DFT results

N on O's site in amorphous InGaZnO4 of low density (5.24 g/cm³), at an O site originally bonded to Ga at 1.91 Å, Zn at 1.95 Å, In at 2.17 Å by HSE06 (remark: a learned potential made the glass; not checked against measurements, and a related check on crystals missed; the RPA puts such levels lower in energy; one site in one model) -> transition level ε(+1/-1) measured down from the CBM 1.47 eV
gaseous MoCl5(NH2Me) by ωB97M-V//PBE0-D3(BJ) -> spin multiplicity of the lowest-energy spin state 2
amorphous In-Ga-Zn oxide (In:Ga:Zn = 4:1:1), O atom (bonded to 2 In and 2 Zn; 2.93 Å from the defect) at interstitial H (charge -1; as H on metal; nearest metals In at 1.7 Å, In at 2.1 Å, In at 3.1 Å, Ga at 3.2 Å and Ga at 3.4 Å) by r²SCAN (remark: such values missed their lab check; a learned potential made the glass; usually not the lowest form at this charge) -> ¹⁷O C_Q 2.45 MHz, asymmetry parameter η of the electric field gradient tensor 0.44
gas-phase dissociative ionization e⁻ + SnCl2(thf) → SnCl(thf)⁺ + Cl + 2 e⁻, thf: tetrahydrofuran by r²SCAN-D4//ωB97X-D3(BJ) (remark: not checked against measurements) -> thermochemical onset at 0 K 10.08 eV